Relaxed structures from a DFT study of the reaction O-BF2* + H2O → O-BF(OH)* + HF (co-reactant's ligand exchange; following O-H* + BF3 → O-BF2* + HF; the grafted B is bonded to one O of the surface) on α-cristobalite SiO2(101) with 4.9 single silanols per nm²

They can include metastable forms, forms that only their symmetry keeps from distorting, and reference structures, such as a clean host or a free molecule. Many lattices were held, and may come from another functional. Learned potentials proposed many of the starting structures, and made any amorphous part.

A slab (1 B, 2 F, 17 H, 65 O and 32 Si atoms), relaxed in r2SCAN+rVV10 with the first 40 atoms held:
117
Lattice="12.8567 0 0 -2.0524 12.6918 0 0 0 22.5" pbc="T T F"
H 7.08 2.814 6
H 3.353 5.987 6
H -0.375 9.16 6
H 8.755 12.333 6
H 1.73 0.184 6.474
H 10.859 3.357 6.474
H 7.132 6.53 6.474
H 3.405 9.703 6.474
O 5.86 1.102 7.332
O 2.133 4.275 7.332
O 11.262 7.448 7.332
O 7.535 10.621 7.332
Si 6.589 2.542 7.355
Si 2.862 5.715 7.355
Si -0.866 8.888 7.355
Si 8.264 12.061 7.355
Si 2.254 0.294 7.843
O 9.266 0.518 7.774
Si 11.383 3.467 7.843
O 5.539 3.691 7.774
Si 7.656 6.64 7.843
O 1.812 6.864 7.774
Si 3.929 9.813 7.843
O 10.942 10.037 7.774
O 0 2.816 7.898
O 9.129 5.989 7.898
O 5.402 9.162 7.898
O 1.675 12.335 7.898
Si 5.232 0.017 8.345
O 2.383 1.84 8.29
Si 1.505 3.19 8.345
O 11.512 5.013 8.29
Si 10.634 6.363 8.345
O 7.785 8.186 8.29
Si 6.907 9.536 8.345
O 4.058 11.358 8.29
O 7.806 2.577 8.414
O 4.078 5.75 8.414
O 0.351 8.923 8.414
O 9.48 12.096 8.414
Si 9.109 1.722 8.85
Si 1.643 8.063 8.847
Si 10.778 11.238 8.85
O 10.41 2.676 8.866
Si 5.378 4.896 8.862
O 6.684 5.846 8.864
O 2.953 9.013 8.87
O -0.772 12.19 8.866
O 5.261 0.613 9.85
O 1.55 3.831 9.823
O 10.665 7.01 9.819
O 6.955 10.147 9.838
O 1.375 7.465 10.322
O 10.551 10.666 10.338
O 8.928 1.153 10.351
O 5.191 4.379 10.386
O 0.138 2.108 11.201
O 9.221 5.32 11.21
O 5.518 8.456 11.247
Si 4.623 0.352 11.309
Si 0.889 3.541 11.261
Si 10.003 6.741 11.26
Si 6.319 9.863 11.289
O 1.78 11.635 11.306
O -0.16 4.716 11.61
O 8.982 7.936 11.615
O 5.297 11.077 11.623
O 3.626 1.57 11.664
Si 1.892 7.627 11.842
Si 9.436 1.368 11.875
Si 5.66 4.563 11.931
Si 11.075 10.839 11.86
O 3.37 6.987 11.963
O -0.32 10.177 12.005
O 10.907 0.755 12.105
O 7.14 3.96 12.146
O 9.517 2.927 12.277
O 2.045 9.178 12.258
O -1.629 12.398 12.262
O 5.8 0.351 12.432
Si 12.462 1.093 12.355
O 2.046 3.557 12.393
Si 8.694 4.314 12.373
O 5.733 6.111 12.407
O 11.169 6.733 12.378
Si 4.858 7.472 12.356
O 7.449 9.869 12.439
Si 1.204 10.555 12.376
Si 5.112 12.23 12.731
O 8.396 0.566 12.822
Si 3.371 2.717 12.781
Si -0.392 5.846 12.75
O 0.893 6.828 12.832
Si 8.802 9.038 12.797
O 10.033 10.085 12.829
O 4.633 3.722 12.858
O -0.175 1.804 13.807
O 8.911 5.022 13.825
O 4.874 8.315 13.756
O 1.349 11.191 13.842
H 0.716 1.727 14.179
O 3.016 2.039 14.219
H 9.821 5.036 14.159
O -0.754 5.128 14.166
O 8.682 8.332 14.242
H 5.076 10.546 14.212
O 4.935 11.508 14.205
H -0.426 4.23 14.3
H 8.528 7.381 14.27
H 4.07 8.322 14.291
H 3.524 1.271 14.503
F 2.645 9.701 15.133
B 1.808 10.813 15.109
H 3.708 11.897 15.075
O 2.817 12.06 15.537
F 0.898 10.815 16.116
H 2.961 12.039 16.493

A slab (1 B, 2 F, 17 H, 65 O and 32 Si atoms), relaxed in r2SCAN+rVV10 with the first 40 atoms held:
117
Lattice="12.8567 0 0 -2.0524 12.6918 0 0 0 22.5" pbc="T T F"
H 7.08 2.814 6
H 3.353 5.987 6
H -0.375 9.16 6
H 8.755 12.333 6
H 1.73 0.184 6.474
H 10.859 3.357 6.474
H 7.132 6.53 6.474
H 3.405 9.703 6.474
O 5.86 1.102 7.332
O 2.133 4.275 7.332
O 11.262 7.448 7.332
O 7.535 10.621 7.332
Si 6.589 2.542 7.355
Si 2.862 5.715 7.355
Si -0.866 8.888 7.355
Si 8.264 12.061 7.355
Si 2.254 0.294 7.843
O 9.266 0.518 7.774
Si 11.383 3.467 7.843
O 5.539 3.691 7.774
Si 7.656 6.64 7.843
O 1.812 6.864 7.774
Si 3.929 9.813 7.843
O 10.942 10.037 7.774
O 0 2.816 7.898
O 9.129 5.989 7.898
O 5.402 9.162 7.898
O 1.675 12.335 7.898
Si 5.232 0.017 8.345
O 2.383 1.84 8.29
Si 1.505 3.19 8.345
O 11.512 5.013 8.29
Si 10.634 6.363 8.345
O 7.785 8.186 8.29
Si 6.907 9.536 8.345
O 4.058 11.358 8.29
O 7.806 2.577 8.414
O 4.078 5.75 8.414
O 0.351 8.923 8.414
O 9.48 12.096 8.414
Si 9.109 1.721 8.847
Si 10.779 11.239 8.849
O 10.409 2.677 8.865
Si 5.376 4.889 8.851
O 6.678 5.847 8.866
Si 1.65 8.064 8.853
O 2.952 9.023 8.868
O -0.771 12.19 8.867
O 5.26 0.666 9.822
O 1.561 3.842 9.817
O 10.659 7.007 9.824
O 6.881 10.165 9.84
O 8.948 1.127 10.341
O 5.179 4.271 10.33
O 1.454 7.486 10.349
O 10.569 10.668 10.343
O 0.176 2.12 11.206
Si 4.64 0.389 11.279
Si 0.919 3.558 11.264
O 9.242 5.349 11.267
Si 10.033 6.761 11.29
O 5.535 8.487 11.349
Si 6.322 9.897 11.333
O 1.881 11.623 11.253
O -0.124 4.732 11.62
O 3.58 1.539 11.668
O 9.032 7.968 11.658
Si 9.496 1.367 11.847
Si 5.725 4.452 11.845
Si -1.728 10.845 11.85
O 5.299 11.082 11.781
Si 1.983 7.631 11.874
O 7.197 3.815 12.012
O 3.457 7.003 12.041
O -0.252 10.197 11.969
O 10.957 0.723 12.073
O 9.625 2.931 12.202
O 5.854 6.014 12.213
Si 12.503 1.089 12.345
O 2.11 9.192 12.299
Si 1.273 10.562 12.313
O -1.566 12.403 12.253
O 5.838 0.466 12.367
O 2.085 3.578 12.386
Si 8.713 4.261 12.35
O 11.226 6.756 12.381
Si 4.995 7.366 12.399
O 7.534 9.955 12.391
O 8.45 0.612 12.825
Si 3.395 2.715 12.775
O 4.703 3.661 12.824
Si -0.338 5.866 12.761
O 0.953 6.842 12.837
Si 8.846 9.1 12.811
Si 5.118 12.338 12.769
O 10.134 10.077 12.854
O -0.153 1.786 13.806
O 1.425 11.292 13.753
O 8.778 4.857 13.853
O 5.248 7.841 13.921
H 0.748 1.759 14.162
O 3.033 2.079 14.229
H 9.639 5.114 14.205
O -0.671 5.16 14.185
H -0.411 4.237 14.293
O 8.677 8.468 14.285
O 4.836 11.795 14.307
H 4.621 8.439 14.363
H 7.841 8.029 14.48
H 3.629 1.432 14.63
H 4.227 10.495 14.701
H 4.212 12.356 14.796
F 3.689 9.743 15.022
B 1.572 11.351 15.079
O 2.306 12.41 15.59
F 0.968 10.524 15.918
H 2.31 12.411 16.553

A slab (1 B, 2 F, 17 H, 65 O and 32 Si atoms), relaxed in r2SCAN+rVV10 with the first 40 atoms held:
117
Lattice="12.8567 0 0 -2.0524 12.6918 0 0 0 22.5" pbc="T T F"
H 7.08 2.814 6
H 3.353 5.987 6
H -0.375 9.16 6
H 8.755 12.333 6
H 1.73 0.184 6.474
H 10.859 3.357 6.474
H 7.132 6.53 6.474
H 3.405 9.703 6.474
O 5.86 1.102 7.332
O 2.133 4.275 7.332
O 11.262 7.448 7.332
O 7.535 10.621 7.332
Si 6.589 2.542 7.355
Si 2.862 5.715 7.355
Si -0.866 8.888 7.355
Si 8.264 12.061 7.355
Si 2.254 0.295 7.843
O 9.267 0.518 7.774
Si 11.383 3.467 7.843
O 5.539 3.691 7.774
Si 7.656 6.64 7.843
O 1.812 6.864 7.774
Si 3.929 9.813 7.843
O 10.941 10.037 7.774
O 0 2.816 7.898
O 9.129 5.989 7.898
O 5.402 9.162 7.898
O 1.675 12.335 7.898
Si 5.232 0.017 8.345
O 2.383 1.84 8.29
Si 1.505 3.19 8.345
O 11.512 5.013 8.29
Si 10.634 6.363 8.345
O 7.785 8.186 8.29
Si 6.907 9.536 8.345
O 4.058 11.358 8.29
O 7.806 2.577 8.414
O 4.078 5.75 8.414
O 0.351 8.923 8.414
O 9.481 12.096 8.414
Si 5.382 4.895 8.848
Si 10.775 11.235 8.848
Si 9.105 1.719 8.851
O 10.41 2.673 8.866
O 6.683 5.851 8.864
Si 1.651 8.065 8.856
O 2.954 9.022 8.865
O -0.776 12.19 8.869
O 5.245 0.654 9.83
O 1.525 3.788 9.847
O 10.678 7.016 9.817
O 6.925 10.197 9.818
O 8.909 1.142 10.349
O 5.216 4.326 10.35
O 10.524 10.638 10.326
O 1.473 7.485 10.353
O 9.298 5.285 11.21
O 5.499 8.503 11.206
Si 4.592 0.402 11.284
O 0.099 2.151 11.347
Si 0.896 3.56 11.314
Si 10.026 6.731 11.258
Si 6.282 9.918 11.266
O 1.756 11.682 11.255
O -0.112 4.777 11.645
O 8.963 7.895 11.603
O 3.592 1.62 11.65
O 5.252 11.1 11.66
Si 11.066 10.786 11.842
Si 9.427 1.323 11.873
Si 5.735 4.551 11.868
Si 1.966 7.703 11.885
O -0.316 10.151 11.952
O 10.887 0.667 12.07
O 7.204 3.929 12.099
O 3.442 7.086 12.111
O 9.568 2.88 12.277
O 5.842 6.113 12.255
O 2.078 9.266 12.262
Si 1.185 10.613 12.347
O -1.654 12.344 12.255
O 5.778 0.432 12.392
Si 12.43 1.031 12.392
O 2.071 3.588 12.43
Si 8.756 4.273 12.361
O 11.188 6.78 12.382
Si 4.983 7.478 12.358
O 7.457 9.925 12.376
Si 8.754 9.029 12.744
O 8.374 0.555 12.836
Si 3.431 2.78 12.774
O 4.695 3.772 12.826
Si -0.349 5.928 12.764
O 0.93 6.909 12.844
O 10.048 9.997 12.825
Si 5.043 12.265 12.759
O 8.975 4.979 13.814
O 5.196 8.191 13.81
O 1.294 11.283 13.774
O -0.18 1.648 13.882
H 9.878 4.938 14.165
O -0.731 5.251 14.197
H 6.096 8.147 14.167
O 8.38 8.321 14.162
O 4.73 11.623 14.236
O 3.349 2.14 14.272
H 8.741 7.442 14.327
H 4.863 10.672 14.342
H 2.563 1.61 14.492
H -0.191 4.519 14.512
H 0.004 1.01 14.58
H 4.337 0.867 14.966
H 3.248 12.276 15.021
B 1.133 11.751 15.086
F 0.064 12.663 15.207
O 2.422 12.675 15.391
F 1.125 10.806 16.052

A slab (1 B, 2 F, 17 H, 65 O and 32 Si atoms), relaxed in r2SCAN+rVV10 with the first 40 atoms held:
117
Lattice="12.8567 0 0 -2.0524 12.6918 0 0 0 22.5" pbc="T T F"
H 7.08 2.814 6
H 3.353 5.987 6
H -0.375 9.16 6
H 8.755 12.333 6
H 1.73 0.184 6.474
H 10.859 3.357 6.474
H 7.132 6.53 6.474
H 3.405 9.703 6.474
O 5.86 1.102 7.332
O 2.133 4.275 7.332
O 11.262 7.448 7.332
O 7.535 10.621 7.332
Si 6.589 2.542 7.355
Si 2.862 5.715 7.355
Si -0.866 8.888 7.355
Si 8.264 12.061 7.355
Si 2.254 0.295 7.843
O 9.267 0.518 7.774
Si 11.383 3.467 7.843
O 5.539 3.691 7.774
Si 7.656 6.64 7.843
O 1.812 6.864 7.774
Si 3.929 9.813 7.843
O 10.941 10.037 7.774
O 0 2.816 7.898
O 9.129 5.989 7.898
O 5.402 9.162 7.898
O 1.675 12.335 7.898
Si 5.232 0.017 8.345
O 2.383 1.84 8.29
Si 1.505 3.19 8.345
O 11.512 5.013 8.29
Si 10.634 6.363 8.345
O 7.785 8.186 8.29
Si 6.907 9.536 8.345
O 4.058 11.358 8.29
O 7.806 2.577 8.414
O 4.078 5.75 8.414
O 0.351 8.923 8.414
O 9.481 12.096 8.414
Si 9.11 1.723 8.845
Si 10.775 11.236 8.849
O 10.409 2.679 8.865
Si 5.378 4.892 8.857
O 6.68 5.849 8.865
Si 1.647 8.067 8.852
O 2.958 9.014 8.869
O -0.772 12.186 8.868
O 5.263 0.628 9.842
O 1.551 3.831 9.823
O 10.682 7.017 9.816
O 6.911 10.154 9.84
O 8.951 1.143 10.345
O 10.514 10.655 10.331
O 5.2 4.322 10.359
O 1.413 7.509 10.351
O 0.189 2.078 11.213
O 9.23 5.322 11.183
O 1.843 11.577 11.241
Si 4.628 0.328 11.297
Si 0.922 3.522 11.272
Si 10.022 6.733 11.253
O 5.542 8.466 11.32
Si 6.317 9.887 11.313
O -0.139 4.686 11.632
O 8.997 7.921 11.616
O 3.597 1.507 11.678
O 5.295 11.084 11.702
Si 11.09 10.797 11.837
Si 9.49 1.38 11.853
Si 5.694 4.485 11.896
Si 1.925 7.637 11.879
O -0.297 10.136 11.888
O 3.407 7.016 12.005
O 10.944 0.739 12.099
O 7.186 3.898 12.101
O 9.6 2.941 12.233
Si 8.727 4.297 12.339
O 5.778 6.041 12.333
Si 1.194 10.563 12.337
O -1.61 12.348 12.259
O 5.81 0.356 12.413
Si 12.506 1.057 12.36
O 2.093 3.551 12.385
O 11.186 6.714 12.374
Si 4.921 7.408 12.386
O 2.05 9.177 12.377
O 7.505 9.93 12.405
O 8.428 0.626 12.815
Si 3.39 2.669 12.797
O 4.685 3.643 12.836
Si -0.371 5.83 12.755
O 0.917 6.808 12.834
Si 8.804 9.037 12.775
O 10.094 10.011 12.84
Si 5.138 12.293 12.754
O -0.127 1.749 13.817
O 8.947 4.998 13.795
O 1.229 11.285 13.752
O 4.913 8.075 13.874
H 9.85 4.951 14.144
H 0.768 1.684 14.184
O 3.014 2.039 14.238
O -0.752 5.137 14.178
O 8.472 8.324 14.195
H 8.755 7.409 14.309
H 5.768 8.221 14.297
O 5.051 11.636 14.264
H -0.363 4.275 14.369
H 3.532 1.312 14.623
H 2.964 9.454 14.672
H 3.836 10.776 14.797
H 5.437 12.163 14.971
O 3.024 10.299 15.144
B 1.712 11.249 15.076
F 2.241 12.489 15.446
F 0.857 10.728 15.986

A slab (1 B, 2 F, 17 H, 65 O and 32 Si atoms), relaxed in r2SCAN+rVV10 with the first 40 atoms held:
117
Lattice="12.8567 0 0 -2.0524 12.6918 0 0 0 22.5" pbc="T T F"
H 7.08 2.814 6
H 3.353 5.987 6
H -0.375 9.16 6
H 8.755 12.333 6
H 1.73 0.184 6.474
H 10.859 3.357 6.474
H 7.132 6.53 6.474
H 3.405 9.703 6.474
O 5.86 1.102 7.332
O 2.133 4.275 7.332
O 11.262 7.448 7.332
O 7.535 10.621 7.332
Si 6.589 2.542 7.355
Si 2.862 5.715 7.355
Si -0.866 8.888 7.355
Si 8.264 12.061 7.355
Si 2.254 0.295 7.843
O 9.267 0.518 7.774
Si 11.383 3.467 7.843
O 5.539 3.691 7.774
Si 7.656 6.64 7.843
O 1.812 6.864 7.774
Si 3.929 9.813 7.843
O 10.941 10.037 7.774
O 0 2.816 7.898
O 9.129 5.989 7.898
O 5.402 9.162 7.898
O 1.675 12.335 7.898
Si 5.232 0.017 8.345
O 2.383 1.84 8.29
Si 1.505 3.19 8.345
O 11.512 5.013 8.29
Si 10.634 6.363 8.345
O 7.785 8.186 8.29
Si 6.907 9.536 8.345
O 4.058 11.358 8.29
O 7.806 2.577 8.414
O 4.078 5.75 8.414
O 0.351 8.923 8.414
O 9.481 12.096 8.414
Si 9.107 1.72 8.846
Si 10.777 11.237 8.846
O 10.41 2.674 8.866
Si 5.379 4.894 8.854
O 6.682 5.848 8.866
Si 1.647 8.066 8.851
O 2.956 9.014 8.868
O -0.775 12.192 8.867
O 5.277 0.652 9.828
O 1.551 3.805 9.838
O 10.664 7.012 9.821
O 6.926 10.159 9.837
O 8.921 1.132 10.339
O 1.418 7.488 10.342
O 10.539 10.648 10.326
O 5.192 4.334 10.361
O 9.302 5.296 11.24
O 1.849 11.615 11.23
Si 4.649 0.353 11.281
O 0.155 2.129 11.3
Si 0.932 3.547 11.301
Si 10.042 6.736 11.28
O 5.579 8.45 11.297
Si 6.347 9.876 11.315
O 3.614 1.542 11.646
O -0.087 4.74 11.659
O 9 7.904 11.663
O 5.304 11.053 11.71
Si -1.729 10.801 11.825
Si 9.46 1.328 11.851
Si 5.726 4.497 11.884
Si 1.959 7.661 11.858
O -0.257 10.157 11.893
O 10.922 0.663 12.041
O 7.208 3.888 12.049
O 3.428 6.996 11.974
O 9.6 2.884 12.247
O -1.596 12.362 12.237
Si 12.463 1.031 12.347
O 2.11 9.208 12.287
Si 1.243 10.577 12.331
O 5.832 0.388 12.389
O 2.107 3.541 12.42
Si 8.748 4.257 12.357
O 5.794 6.044 12.35
O 11.23 6.758 12.375
Si 4.937 7.416 12.361
O 7.532 9.908 12.406
O 8.425 0.565 12.828
Si 3.44 2.693 12.768
O 4.725 3.658 12.842
Si -0.328 5.893 12.775
Si 8.852 9.052 12.807
O 10.13 10.038 12.832
Si 5.117 12.25 12.774
O 0.961 6.865 12.852
O 1.281 11.303 13.748
O -0.16 1.699 13.83
O 8.873 4.909 13.837
O 5.034 8.178 13.799
O 3.265 2.005 14.25
H 9.764 5.053 14.185
O -0.696 5.211 14.206
O 8.735 8.424 14.288
O 4.903 11.685 14.293
H 2.357 1.734 14.441
H -0.253 4.387 14.431
H 8.147 7.674 14.417
H 4.679 10.75 14.405
H 4.46 7.898 14.517
H 12.372 1.191 14.58
H 4.256 0.639 14.941
H 3.516 12.395 15.014
B 1.749 11.196 15.083
F 2.694 10.195 15.27
O 2.601 12.538 15.372
F 0.756 11.207 16.009

A slab (1 B, 2 F, 17 H, 65 O and 32 Si atoms), relaxed in r2SCAN+rVV10 with the first 40 atoms held:
117
Lattice="12.8567 0 0 -2.0524 12.6918 0 0 0 22.5" pbc="T T F"
H 7.08 2.814 6
H 3.353 5.987 6
H -0.375 9.16 6
H 8.755 12.333 6
H 1.73 0.184 6.474
H 10.859 3.357 6.474
H 7.132 6.53 6.474
H 3.405 9.703 6.474
O 5.86 1.102 7.332
O 2.133 4.275 7.332
O 11.262 7.448 7.332
O 7.535 10.621 7.332
Si 6.589 2.542 7.355
Si 2.862 5.715 7.355
Si -0.866 8.888 7.355
Si 8.264 12.061 7.355
Si 2.254 0.294 7.843
O 9.266 0.518 7.774
Si 11.383 3.467 7.843
O 5.539 3.691 7.774
Si 7.656 6.64 7.843
O 1.812 6.864 7.774
Si 3.929 9.813 7.843
O 10.942 10.037 7.774
O 0 2.816 7.898
O 9.129 5.989 7.898
O 5.402 9.162 7.898
O 1.675 12.335 7.898
Si 5.232 0.017 8.345
O 2.383 1.84 8.29
Si 1.505 3.19 8.345
O 11.512 5.013 8.29
Si 10.634 6.363 8.345
O 7.785 8.186 8.29
Si 6.907 9.536 8.345
O 4.058 11.358 8.29
O 7.806 2.577 8.414
O 4.078 5.75 8.414
O 0.351 8.923 8.414
O 9.48 12.096 8.414
Si 5.382 4.895 8.849
Si 10.775 11.236 8.847
Si 9.105 1.718 8.851
O 10.409 2.672 8.867
O 6.682 5.852 8.865
Si 1.652 8.066 8.856
O 2.955 9.021 8.865
O -0.776 12.191 8.87
O 5.251 0.66 9.827
O 1.526 3.788 9.847
O 10.672 7.012 9.82
O 6.926 10.197 9.818
O 8.91 1.13 10.344
O 5.214 4.323 10.35
O 10.525 10.635 10.323
O 1.474 7.493 10.357
O 9.294 5.288 11.226
O 5.518 8.49 11.21
O 1.772 11.669 11.228
Si 4.597 0.395 11.278
O 0.095 2.154 11.346
Si 0.899 3.559 11.315
Si 10.027 6.731 11.267
Si 6.288 9.912 11.267
O 8.971 7.899 11.622
O 3.588 1.603 11.651
O -0.103 4.78 11.65
O 5.249 11.086 11.663
Si 11.077 10.788 11.835
Si 9.431 1.312 11.867
Si 5.735 4.537 11.869
Si 1.972 7.708 11.887
O -0.306 10.149 11.94
O 10.891 0.655 12.065
O 7.205 3.915 12.096
O 3.447 7.089 12.108
O -1.641 12.347 12.242
O 9.573 2.87 12.262
O 5.84 6.098 12.264
O 2.085 9.269 12.275
Si 1.193 10.618 12.334
O 5.781 0.424 12.388
Si 12.433 1.027 12.387
O 2.075 3.578 12.43
Si 8.756 4.259 12.364
O 11.193 6.777 12.386
Si 4.991 7.468 12.361
O 7.465 9.932 12.375
O 8.378 0.544 12.831
Si 3.431 2.763 12.774
O 4.699 3.752 12.824
Si -0.341 5.93 12.769
O 0.938 6.913 12.846
Si 8.763 9.044 12.751
O 10.062 10.006 12.825
Si 5.046 12.256 12.757
O 1.293 11.332 13.741
O 8.971 4.937 13.829
O 5.201 8.182 13.812
O -0.177 1.638 13.879
H 9.874 4.899 14.177
O -0.717 5.259 14.205
H 6.099 8.139 14.172
O 8.381 8.367 14.182
O 4.736 11.62 14.237
O 3.346 2.123 14.273
H 4.865 10.668 14.344
H 8.817 7.542 14.421
H 2.557 1.6 14.494
H -0.153 4.557 14.543
H -0.013 0.995 14.578
H 4.346 0.855 14.971
H 3.268 12.27 15.021
B 1.157 11.737 15.078
F 0.083 12.629 15.258
O 2.44 12.663 15.395
F 1.184 10.75 16.002

A slab (1 B, 2 F, 15 H, 64 O and 32 Si atoms), relaxed in r2SCAN+rVV10 with the first 40 atoms held:
114
Lattice="12.8567 0 0 -2.0524 12.6918 0 0 0 22.5" pbc="T T F"
H 7.08 2.814 6
H 3.353 5.987 6
H -0.375 9.16 6
H 8.755 12.333 6
H 1.73 0.184 6.474
H 10.859 3.357 6.474
H 7.132 6.53 6.474
H 3.405 9.703 6.474
O 5.86 1.102 7.332
O 2.133 4.275 7.332
O 11.262 7.448 7.332
O 7.535 10.621 7.332
Si 6.589 2.542 7.355
Si 2.862 5.715 7.355
Si -0.866 8.888 7.355
Si 8.264 12.061 7.355
Si 2.254 0.294 7.843
O 9.266 0.518 7.774
Si 11.383 3.467 7.843
O 5.539 3.691 7.774
Si 7.656 6.64 7.843
O 1.812 6.864 7.774
Si 3.929 9.813 7.843
O 10.942 10.037 7.774
O 0 2.816 7.898
O 9.129 5.989 7.898
O 5.402 9.162 7.898
O 1.675 12.335 7.898
Si 5.232 0.017 8.345
O 2.383 1.84 8.29
Si 1.505 3.19 8.345
O 11.512 5.013 8.29
Si 10.634 6.363 8.345
O 7.785 8.186 8.29
Si 6.907 9.536 8.345
O 4.058 11.358 8.29
O 7.806 2.577 8.414
O 4.078 5.75 8.414
O 0.351 8.923 8.414
O 9.48 12.096 8.414
Si 1.646 8.064 8.848
Si 10.78 11.239 8.849
Si 9.107 1.719 8.856
O 10.409 2.675 8.865
Si 5.378 4.894 8.856
O 6.681 5.848 8.866
O 2.954 9.015 8.87
O -0.772 12.192 8.867
O 5.251 0.651 9.831
O 1.547 3.833 9.821
O 10.662 7.008 9.821
O 6.942 10.147 9.839
O 1.398 7.482 10.335
O 10.577 10.665 10.343
O 8.925 1.15 10.357
O 5.184 4.341 10.363
O 0.122 2.119 11.205
O 9.234 5.314 11.222
Si 4.623 0.38 11.289
Si 0.883 3.548 11.259
Si 10.007 6.739 11.266
O 5.502 8.489 11.283
Si 6.311 9.896 11.301
O 1.818 11.632 11.251
O -0.158 4.731 11.604
O 8.983 7.932 11.624
O 5.296 11.108 11.633
O 3.583 1.557 11.665
Si 9.421 1.348 11.89
Si 5.67 4.52 11.9
Si 1.919 7.63 11.857
Si 11.084 10.853 11.868
O 3.393 6.99 11.988
O -0.297 10.215 12.047
O 10.9 0.741 12.112
O 7.151 3.92 12.108
O 9.527 2.912 12.284
O 5.759 6.073 12.348
O 2.062 9.186 12.283
Si 1.243 10.571 12.329
O -1.629 12.412 12.27
O 5.798 0.408 12.398
Si 12.449 1.102 12.359
O 2.041 3.566 12.387
Si 8.696 4.293 12.367
O 11.179 6.746 12.381
Si 4.9 7.442 12.357
O 7.468 9.896 12.427
O 8.386 0.553 12.842
Si 3.359 2.715 12.78
O 4.64 3.7 12.84
Si -0.383 5.855 12.75
O 0.906 6.835 12.836
Si 8.805 9.049 12.793
O 10.053 10.08 12.83
Si 5.068 12.241 12.769
O -0.184 1.814 13.81
O 8.883 5.004 13.823
O 4.995 8.219 13.787
O 1.43 11.285 13.779
H 0.713 1.752 14.172
O 2.986 2.081 14.228
H 9.783 5.001 14.18
O -0.738 5.135 14.165
O 8.675 8.352 14.243
O 4.737 11.546 14.2
H -0.414 4.235 14.296
H 8.543 7.398 14.27
H 5.091 10.663 14.359
H 3.567 1.434 14.648
H 4.671 7.779 14.576
B 2.115 11.269 14.932
F 2.571 10.161 15.487
F 2.224 12.407 15.616

A slab (1 B, 2 F, 15 H, 64 O and 32 Si atoms), relaxed in r2SCAN+rVV10 with the first 40 atoms held:
114
Lattice="12.8567 0 0 -2.0524 12.6918 0 0 0 22.5" pbc="T T F"
H 7.08 2.814 6
H 3.353 5.987 6
H -0.375 9.16 6
H 8.755 12.333 6
H 1.73 0.184 6.474
H 10.859 3.357 6.474
H 7.132 6.53 6.474
H 3.405 9.703 6.474
O 5.86 1.102 7.332
O 2.133 4.275 7.332
O 11.262 7.448 7.332
O 7.535 10.621 7.332
Si 6.589 2.542 7.355
Si 2.862 5.715 7.355
Si -0.866 8.888 7.355
Si 8.264 12.061 7.355
Si 2.254 0.294 7.843
O 9.266 0.518 7.774
Si 11.383 3.467 7.843
O 5.539 3.691 7.774
Si 7.656 6.64 7.843
O 1.812 6.864 7.774
Si 3.929 9.813 7.843
O 10.942 10.037 7.774
O 0 2.816 7.898
O 9.129 5.989 7.898
O 5.402 9.162 7.898
O 1.675 12.335 7.898
Si 5.232 0.017 8.345
O 2.383 1.84 8.29
Si 1.505 3.19 8.345
O 11.512 5.013 8.29
Si 10.634 6.363 8.345
O 7.785 8.186 8.29
Si 6.907 9.536 8.345
O 4.058 11.358 8.29
O 7.806 2.577 8.414
O 4.078 5.75 8.414
O 0.351 8.923 8.414
O 9.48 12.096 8.414
Si 9.106 1.721 8.849
Si 10.778 11.236 8.85
O 10.411 2.673 8.866
Si 5.38 4.893 8.854
O 6.681 5.849 8.865
Si 1.65 8.065 8.851
O 2.952 9.022 8.868
O -0.775 12.193 8.869
O 5.25 0.636 9.836
O 1.528 3.818 9.831
O 10.679 7.024 9.814
O 6.914 10.182 9.825
O 8.908 1.152 10.345
O 1.448 7.481 10.344
O 10.568 10.641 10.338
O 5.203 4.316 10.352
O 9.249 5.337 11.205
Si 4.61 0.43 11.301
O 0.099 2.192 11.324
Si 0.895 3.603 11.294
Si 10.007 6.767 11.251
O 5.471 8.539 11.266
Si 6.263 9.952 11.283
O 1.719 11.729 11.307
O 3.617 1.662 11.623
O -0.121 4.815 11.621
O 8.972 7.957 11.584
O 5.263 11.167 11.639
Si 9.415 1.367 11.867
Si 5.711 4.544 11.877
Si 1.953 7.693 11.869
Si 11.052 10.834 11.869
O 10.876 0.708 12.073
O 7.186 3.931 12.105
O 3.418 7.064 12.085
O -0.331 10.207 12.085
O 9.576 2.932 12.239
O 5.823 6.114 12.233
O 2.073 9.266 12.227
O -1.669 12.401 12.241
O 5.768 0.41 12.422
Si 12.413 1.088 12.369
O 2.067 3.631 12.406
Si 8.731 4.305 12.35
O 11.164 6.798 12.382
Si 4.954 7.469 12.376
O 7.444 9.95 12.388
Si 1.203 10.612 12.35
Si 8.743 9.064 12.748
O 8.367 0.631 12.839
Si 3.403 2.785 12.777
O 4.677 3.772 12.849
Si -0.37 5.948 12.753
O 0.903 6.941 12.846
O 10.021 10.059 12.841
Si 5.071 12.293 12.801
O 8.953 5.007 13.807
O -0.192 1.742 13.851
O 5.078 8.106 13.861
O 1.47 11.184 13.854
O 3.19 2.079 14.224
H 9.856 4.968 14.155
O -0.738 5.253 14.18
H 5.967 8.256 14.209
O 8.417 8.326 14.158
H 8.688 7.405 14.254
O 4.991 11.649 14.277
H -0.229 4.481 14.447
H 4.341 10.962 14.449
H 2.267 1.949 14.472
H 12.507 1.159 14.6
B 0.973 11.876 14.887
F -0.296 12.287 14.918
F 1.715 12.119 15.945
